Calculated properties

When CdPbSTe (No. 160) is calculated with PBEsol (remark: doubtful: it includes the strain energy of another functional's geometry), the energy of formation is -0.38 eV/atom.

When CdZnCl2Br2 (Cm) is calculated with r2SCAN+D3(BJ), the energy of formation is -1.27 eV/atom.

When B₃Fe₂Ni₂ (No. 15) is calculated with PET-OMat-S (machine-learned potential), the energy of formation is -0.22 eV/atom.

We ran PBEsol on In2Sc3N5 (Immm) and found that its energy of formation is -1.16 eV/atom.

We ran PBEsol on Ge4Si3C (Cm) and found that its energy of formation is 0.27 eV/atom.

We ran WC on AgAl (No. 187) (remark: doubtful: it includes the strain energy of another functional's geometry) and found that its energy of formation is -0.08 eV/atom.

We ran PBEsol on cristobalite-like germanium diselenide (No. 122) and found that its energy of formation is -0.22 eV/atom. Measurements on GeSe2 (phase not stated) find a formation enthalpy of -93.2 kJ/mol (single crystal, 298.15 K, mean of two discrepant calorimetric methods, uncertainty 12 kJ/mol, fluorine combustion).

We ran revPBE on L12 MgAg3 (Pm-3m) (remark: doubtful: it includes the strain energy of another functional's geometry) and found that its energy of formation is -0.12 eV/atom.